Calculated properties

We ran r2SCAN meta-GGA on Ca2LaIr (Pnma) and found that its DOS at the Fermi level (SOC included) is 0.61 per eV per atom and its cohesive energy per atom with spin-orbit coupling (SOC) is 4.00 eV per atom.